Calculated properties

- FeHf2PtSb2 in I-42d, tetragonal, -1.2% equibiaxial strain in (001): DFT-PBEsol (remark: doubtful) mean electron mass 1.81 m_e
- Mg2Pb3S2Se3 in Imm2, orthorhombic: DFT-PBEsol mean electron mass 0.24 m_e